| compound | system | functional | remark | result |
|---|---|---|---|---|
| bare copper(100) | tetrakis(dimethylamido)hafnium adsorbed on a full inhibitor layer of butanethiol (bound by BuSH → C4H9S* + ½ H2; 5.9 per nm²), less one molecule per cell,, 1.01 nm² cell, gas at 10 Pa | transition-state theory on r2SCAN+rVV10 | not checked against measurements; the reference layer relaxed to a lower form; with estimated vibrations | log10 θ_eq of the intact molecule at 250 °C, neglecting reactions -9.6 |
| bare Ru(0001) | reaction [C6H6N]* + Si(OH)(OtBu)3 → OH* + [C6H6N]Si(OtBu)3* (Si(OH)(OtBu)3 = tris(tert-butoxy)(hydroxy)silane) at a full inhibitor layer of aniline (bound by aniline → C6H6N* + ½ H2; 1.9 per nm²), 1.57 nm² cell | rev-vdW-DF2//r2SCAN+rVV10 | not checked against measurements | energy of the adsorbed products relative to the separated reactants -0.53 eV |
| bare tungsten(110) | reaction [C6H12BO2]* + HfCl4 → Cl* + [C6H12BO2]HfCl3* at a full inhibitor layer of pinacolborane (bound by HBpin → BC6H12O2* + ½ H2; 2.7 per nm²), 1.48 nm² cell | r2SCAN+rVV10 | not checked against measurements; the top may be a constrained point on the way into the layer | TS energy relative to separated reactants 1.55 eV |
| amorphous HfO2 with 6.7 OH per nm² | reaction O-H* + LaCp3 → O-La(C5H5)2* + CpH (LaCp3 = tris(cyclopentadienyl)lanthanum) at a full inhibitor layer of aniline (bound by aniline + OH* → C6H6N* + H2O; 4.2 per nm²), 1.19 nm² cell, gas at 10 Pa | transition-state theory on ωB97M-V//r2SCAN+rVV10 | not checked against measurements; a surface atom is drawn up, over an unknown barrier; an unconfirmed saddle; one patch of a glass that a learned potential made; with estimated vibrations | log10 of the surface reaction rate constant relative to the adsorbed state, k in s⁻¹, T = 250 °C -18.5 |
| bare TiN(100) | tricarbonyl(trimethylenemethane)ruthenium adsorbed on a full inhibitor layer of imidazole (bound by imidazole → C3H3N2* + ½ H2; 3.9 per nm²), less one molecule per cell,, 1.78 nm² cell, gas at 10 Pa | transition-state theory on optB88-vdW//r2SCAN+rVV10 | not checked against measurements; with estimated vibrations | log10 θ_eq of the intact molecule at 250 °C, neglecting reactions -1.6 |
| amorphous SiO2 surface with an OH density of 4.1 nm⁻² | HfCl4 adsorbed on a full inhibitor layer of phenol (bound by phenol + OH* → C6H5O* + H2O; 4.1 per nm²), 1.45 nm² cell, gas at 10 Pa | transition-state theory on optB88-vdW//r2SCAN+rVV10 | not checked against measurements; one patch of a glass that a learned potential made; the slab has a lower form; with estimated vibrations | log10 θ_eq of the intact molecule at 250 °C, neglecting reactions -6.6 |
| NH2/OH/NH-terminated amorphous Si2N2O (1.7, 3.4 and 3.4 groups/nm², respectively) | tetrakis(dimethylamido)hafnium adsorbed on a full inhibitor layer of (dimethylamino)trimethylsilane (bound by SiMe3(NMe2) + H* → SiC3H9* + C2H7N; 2.5 per nm²), less one molecule per cell,, 1.18 nm² cell | transition-state theory on rev-vdW-DF2//r2SCAN+rVV10 | not checked against measurements; one patch of a glass that a learned potential made; the slab has a lower form; with estimated vibrations | Arrhenius activation energy of molecular desorption at 250 °C 0.64 eV; log10 of the molecular desorption rate constant in s⁻¹ at 150 °C 11.5; log10 of the molecular desorption rate constant in s⁻¹ at 250 °C 13.0 |
| a-Al2O3 surface covered with fluorine at 7.2 atoms/nm² | (1-ethyl-1,4-cyclohexadiene)(ethylbenzene)ruthenium adsorbed, 1.11 nm² cell, gas at 10 Pa | transition-state theory on optB88-vdW//r2SCAN+rVV10 | not checked against measurements; one patch of a glass that a learned potential made; the slab has a lower form | log10 θ_eq of the intact molecule at 250 °C, neglecting reactions -0.4 |
| β-Si3N4(0001) with 6.0 OH and 6.0 NH per nm², carrying the product of O-H* + Mo(MeCp)(CO)2(NO) → O-Mo(CO)2(NO)* + MeCpH | H2 adsorbed, 1.50 nm² cell | rev-vdW-DF2//r2SCAN+rVV10 | not checked against measurements; the precursor's own reaction is doubtful; the slab has a lower form | molecular ΔE_ads (negative for binding) -0.18 eV |
| bare molybdenum(110) | reaction Si(NCO)4 → Si(NCO)3* + NCO* at a full inhibitor layer of aniline (bound by aniline → C6H6N* + ½ H2; 2.6 per nm²), 1.54 nm² cell, gas at 10 Pa | transition-state theory on optB88-vdW//r2SCAN+rVV10 | not checked against measurements; an unconfirmed saddle; with estimated vibrations | log10 of the surface reaction rate constant relative to the adsorbed state, k in s⁻¹, T = 250 °C -8.4 |
| bare rhodium(111) | bis(ethylcyclopentadienyl)ruthenium adsorbed on a full inhibitor layer of butanethiol (bound by BuSH → C4H9S* + ½ H2; 7.0 per nm²), less one molecule per cell,, 0.99 nm² cell | optB88-vdW//r2SCAN+rVV10 | not checked against measurements; its electronic state is in doubt; r2SCAN+rVV10's magnetism here may be an artefact; the reference layer relaxed to a lower form | molecular ΔE_ads (negative for binding) -0.93 eV |
| OH-terminated hexagonal La2O3(0001) at a coverage of 10.0 OH nm⁻² | bis(ethylcyclopentadienyl)ruthenium adsorbed, 1.20 nm² cell, gas at 10 Pa | transition-state theory on rev-vdW-DF2//r2SCAN+rVV10 | not checked against measurements; the slab has a lower form; the surface has many forms, and lower ones may exist | log10 θ_eq of the intact molecule at 250 °C, neglecting reactions -6.8 |
| amorphous TiO2 surface with an OH density of 4.1 nm⁻² | reaction O-H* + Ru(EtCp)(dmpd) → O-Ru(dmpd)* + EtCpH (Ru(EtCp)(dmpd) = (2,4-dimethylpentadienyl)(ethylcyclopentadienyl)ruthenium), 1.46 nm² cell, gas at 10 Pa | transition-state theory on r2SCAN+rVV10 | this method missed its lab check on sticking probabilities; one patch of a glass that a learned potential made | lg(r_net / s⁻¹) per site, competing pathways excluded, T = 250 °C -6.8; lg(r_net / s⁻¹) per site, competing pathways excluded, T = 350 °C -5.2; lg(r_net / s⁻¹) per site, competing pathways excluded, T = 450 °C -4.3 |
| amorphous MoO3 slab with a surface OH density of 4.1 per nm², modeling the native oxide on molybdenum | reaction [C4H9S]* + Ru(tmm)(CO)3 → [C4H9S]Ru(tmm)(CO)2* + CO (Ru(tmm)(CO)3 = tricarbonyl(trimethylenemethane)ruthenium) at a full inhibitor layer of butanethiol (bound by BuSH + OH* → C4H9S* + H2O; 4.1 per nm²), 1.46 nm² cell | rev-vdW-DF2//r2SCAN+rVV10 | not checked against measurements; one patch of a glass that a learned potential made | energy of the adsorbed products relative to the separated reactants 1.06 eV; energy of the separated products relative to the separated reactants 1.16 eV |
| CoSi2(111) (bare, Si-Co-Si termination) | reaction MoCl5 → MoCl4* + Cl*, 1.10 nm² cell | optB88-vdW//r2SCAN+rVV10 | not checked against measurements | energy of the adsorbed products relative to the separated reactants -2.56 eV |
| bare cubic TaN(100), distorted | reaction Ta(NMe2)5 → Ta(NMe2)4* + NMe2* (Ta(NMe2)5 = pentakis(dimethylamido)tantalum), 1.54 nm² cell | optB88-vdW//r2SCAN+rVV10 | not checked against measurements; a structure isn't fully relaxed; its electronic state is in doubt; the ideal slab's distortion is peculiar to this cell | energy of the adsorbed products relative to the separated reactants -4.69 eV |
| amorphous WO3 with 4.1 OH per nm² (a model of tungsten's native oxide) | reaction Ru(tmm)(CO)3 → Ru(tmm)(CO)2* + CO (Ru(tmm)(CO)3 = tricarbonyl(trimethylenemethane)ruthenium) at a full inhibitor layer of 3-hexyne (bound by hexyne + H* → C6H11*; 2.7 per nm²), less one molecule per cell,, 1.46 nm² cell | HSE06-D3(BJ)//r2SCAN+rVV10 | not checked against measurements; one patch of a glass that a learned potential made | energy of the adsorbed products relative to the separated reactants 0.85 eV; energy of the separated products relative to the separated reactants 0.87 eV |